Crystal  Case  Theory  Mean Bader charge of Mg [e]  Mean Bader charge of Hf [e]  Mean Bader charge of W [e]  Mean Bader charge of O [e]
monoclinic (P21/c) HfO2 with Mg on 3.12% of the cation sites and W on 3.12% of the cation sites  stress-free, one quasi-random Hf30MgWO64 cell  r²SCAN+rVV10  1.77  2.72  3.14  -1.35